DFT results

| Compound | Symmetry | Case | Functional | Remark | Result |
|---|---|---|---|---|---|
| H2InBr5 | #1 | - | rVV10 | - | V/N 28 Å³/atom |
| SrMg2PAs | #156 | - | TASK | - | average electron effective mass 0.41 m₀ |
| ordered Mg0.5Hg0.5S | #160 | at 4 GPa | PET-OMAD-S+D3(BJ) (machine-learned potential) | - | V/N 22 Å³/atom |
| NbRh5 | Cmmm | +2.4% biaxial strain in the (001) plane, other dimensions held | PET-OMAD-S (machine-learned potential) | - | E_strained − E_unstrained 27.48 meV per atom; mean in-plane normal stress in the tension-positive convention 12.12 GPa |
| WCu5 | #189 | - | DFT-HSE06 | - | computed band gap 0.0 eV |
| Cs3F2Cl | #164 | - | DFT-PBEsol | - | V/N 31 Å³/atom |
| ordered Zr0.5Ti0.5RuN2 | #47 | - | MVS | - | computed band gap 0.0 eV |
| MgRhCuZn | #47 | - | DFT-PBEsol | - | V/N 14 Å³/atom |
| MgLa2HfO6 | #148 | - | DFT-PBEsol | doubtful: two programs disagree under PBEsol | average electron effective mass 2.19 m₀ |
| Pt2InSn | P4/mmm | - | DFT-r2SCAN | - | product of resistivity and electron mean free path in the ab plane 10.95 10⁻¹⁶ Ω m²; ρλ product along [001] 10.59 10⁻¹⁶ Ω m² |
| ordered Sc0.25In0.25Al0.5N | #12 | - | HISS | - | wavenumber of the lowest-lying optical phonon at the Brillouin zone centre (negative if imaginary) 177.0 1/cm |
| HfSiSe | #129 | - | DFT-PBEsol | without LO-TO splitting | top zone-centre optical mode 333 1/cm |
| TaRhPtZn | I-4m2 | - | DFT-r2SCAN | - | wavenumber of the lowest-lying optical phonon at the Brillouin zone centre (negative if imaginary) 131.5 1/cm |
| K2NbAsO6 | #225 | - | mBJ | - | average electron effective mass 0.35 m₀ |
| AlBN2 | #115 | -3% uniaxial deformation along [100] | SCAN+rVV10 | - | E_strained − E_unstrained 13.65 meV per atom; axial stress under uniaxial loading (tensile positive) -18.43 GPa |
| Ni2Ga2Sn | #164 | (0001) in-plane biaxial strain of -4.5% | DFT-PBEsol | - | wavenumber of the lowest-lying optical phonon at the Brillouin zone centre (negative if imaginary) 133.3 1/cm |
| Co3Si | #221 | (111) in-plane biaxial strain of +0.75% | TPSS | - | net magnetization 0.8 μ_B/atom |
| ordered Cd0.2Hg0.8Se0.2Te0.8 | #160 | (11-20) in-plane biaxial strain of +3% | HSE12s | - | V/N 35 Å³/atom |
| BaZnCd | #12 | - | PET-OMat-S (machine-learned potential) | - | Voigt–Reuss–Hill shear modulus 6.87 GPa; E_Hill 18.85 GPa; ν_VRH 0.373; polycrystalline P-wave velocity 2.421 km/s; v_t (polycrystal) 1.090 km/s; θ_D from elastic constants 117.5 K |
| ordered Sn0.6Ge0.2Si0.2 | #160 | - | MS-B86bl | - | V/N 30 Å³/atom |
| BaSnWO6 | #149 | - | MACE-MPA-0 (machine-learned potential) | without LO-TO splitting | top zone-centre optical mode 749 1/cm |
| FeCo3Ga4 | #123 | - | DFT-PBEsol | - | formation energy -0.3 eV per atom |
| Cd2AgInS4 | Cm | on the lattice of Mg2AgInS4 | DFT (LDA) | doubtful: the gap is so narrow that the bands may be crossed or inverted | computed E_g^dir 0.126 eV |
| HfSn3O8 | #115 | -1% uniaxial deformation along [001] | DFT-PBEsol | - | V/N 14 Å³/atom |